r2SCAN predicts that B8PaY in Cmmm has a total magnetic moment per atom of 0.00 μB/atom.

PBE gives silver zinc iodide in I-4 a total magnetic moment per atom of 0.00 μB/atom.

r²SCAN+D4 gives Cl4O3SSe in P-1 a total magnetic moment per atom of 0.00 μB/atom.

r²SCANh gives BeGa2S4 in Pnma a total magnetic moment per atom of 0.00 μB/atom.

r²SCAN+rVV10 predicts that Br2CdSSn in Cmcm has a total magnetic moment per atom of 0.00 μB/atom.

PBE predicts that CuMnSb6Te2 in P-3m1 has a total magnetic moment per atom of 0.00 μB/atom.

r2SCAN predicts that In2LiPt in Cmcm has a total magnetic moment per atom of 0.00 μB/atom.

r²SCANh gives KLa2NiO5 in P21/c a total magnetic moment per atom of 0.11 μB/atom.

r²SCAN+U predicts that CrF6LiMn in P-31c has a total magnetic moment per atom of 0.22 μB/atom. Experimentally, CrF6LiMn (phase not stated) has a saturation moment per atom of 0.456 μB (4.2 K).

r²SCAN+U predicts that F5FeH2 in Cc has a total magnetic moment per atom of 0.00 μB/atom.

r2SCAN predicts that F5NOs in P-1 has a total magnetic moment per atom of 0.00 μB/atom.

r2SCAN gives LuRh5Zn4 in Cmmm a total magnetic moment per atom of 0.00 μB/atom.